Simulation summary

According to HSE12s, tetragonal ZrNbGa(100) surface (I4/mmm, No. 139) (9.6 Å film) has a calculated E$_{gap}$ of 0.00 eV.

According to r²SCAN+D3(BJ), AlGa3Te2SSe (Cm) has a calculated E$_{gap}$ of 1.07 eV.